Simulation summary

| formula | case | method | remark | H<sub>rel</sub> (298 K, separated reactants as zero) [kJ/mol] |
|---|---|---|---|---|
| entrance-channel complex of gas-phase protonolysis, Ti(CH<sub>3</sub>CH(CH<sub>3</sub>)O)4 + N<sub>2</sub>H<sub>4</sub> → Ti(CH<sub>3</sub>CH(CH<sub>3</sub>)O)3(NH<sub>2</sub>NH) + CH<sub>3</sub>CH(CH<sub>3</sub>)OH | spin singlet | r2SCAN-D4//ωB97X-D3(BJ) | not checked against measurements | -58.7 |
| the reactant complex of the gas-phase abstraction Sb(N(CH3)2)3 + H → Sb(CH3NCH2)(N(CH3)2)2 + H2 | doublet | PW6B95-D3(BJ)//ωB97X-D3(BJ) | not checked against measurements | -44.8 |
| reactant complex of the gas-phase abstraction Ru(Me-amd)2(CO)2 + OH → Ru(CH3NC(CH2)NCH3)(Me-amd)(CO)2 + H2O | doublet; Me-amd: N,N'-dimethylacetamidinate | PW6B95-D3(BJ)//ωB97X-D3(BJ) | not checked against measurements | -38.5 |
| pre-reactive complex for gas-phase ligand exchange between TaH<sub>3</sub>F<sub>2</sub> and BH<sub>3</sub> to form TaH<sub>4</sub>F and BH<sub>2</sub>F | spin singlet | r2SCAN-D4//ωB97X-D3(BJ) | not checked against measurements | -202.7 |